First-principles data

Crystal & Space group & Functional & Remark & ΔH_mix relative to ZrO2 (P42/nmc) and SnO2 (P42/nmc) [meV per atom] \\
\hline
SnZr3O8 & I-42m & HSE12 & doubtful: it includes the strain energy of another functional's geometry & -12.32 \\
ZrSn3O8 & I-42m & MS2 & doubtful: it includes the strain energy of another functional's geometry & -6.578 \\